Calculated properties

CaMg₂NSb [P4/mmm] by DFT-r2SCAN => bulk/shear modulus ratio 1.22, longitudinal wave speed cL 6.27 km s⁻¹, transverse sound velocity 3.92 km s⁻¹, Debye velocity 4.32 km s⁻¹, θ_Debye 486 K, κ_min 1.1 W/(m K)
Al2TiBr8 [C2/c] by r²SCAN+U+rVV10 shifted to the HSE06 gap => refractive index at 589 nm for light polarized almost perpendicular to the bc plane 1.84, b-axis refractive index at 589 nm 1.87, refractive index at 589 nm at 3° to the c axis 1.89
Sc2TaWC4 [P2/m] by DFT-r2SCAN => Fermi-level DOS including spin-orbit effects 0.24 per eV per atom, E_coh (SOC) 7.35 eV/atom
KMnPuTe₃ [P2₁/m] by r²SCAN+rVV10 => magnetisation μ0M 0.28 T
MgSnTb [I4/mmm] by DFT-r2SCAN => average Bader charge of Tb 1.39 e, average Bader charge of Mg 1.11 e, average Bader charge of Sn -2.50 e
AlH₆Pr [R3̄m] by DFT-r2SCAN => basal-plane hole effective mass 0.77 m₀, hole eff. mass (c direction) 0.88 m₀
Na2BaPuBr8 [P2/m] by r²SCAN+rVV10 => electron density-of-states effective mass 9.1 m₀, CB effective density of states at 300 K 6.9e+20 per cm³, splitting between the lowest CB and the next like-spin CB 0.19 eV, separation between Ec↑ and Ec↓ 1.16 eV, hole eff. mass 1.5 m₀, hole DOS mass mdh 3.4 m₀
Mn₃Se₈Ta₂ [Pbam] by DFT-r2SCAN => mean atoms-in-molecules (AIM) basin volume for Mn 12.3 Å^3, mean atoms-in-molecules (AIM) basin volume for Ta 13.9 Å^3, mean atoms-in-molecules (AIM) basin volume for Se 29.5 Å^3